Computed values

amorphous In-Ga oxide (In:Ga = 1:5), O atom (bonded to 1 In and 2 Ga; 3.28 Å from the defect) at an O vacancy (charge 0; the missing O was bonded to 3 Ga; nearest metals Ga at 1.7 Å, Ga at 2.2 Å, Ga at 2.2 Å, Ga at 3.4 Å and Ga at 3.5 Å)
functional: DFT (r2SCAN)
remark: such values missed their lab check; a learned potential made the glass; includes a lasting rearrangement of the glass
¹⁷O quadrupole coupling C_Q (eQV_zz/h): 4.77 MHz
asymmetry parameter η of the electric field gradient tensor: 0.52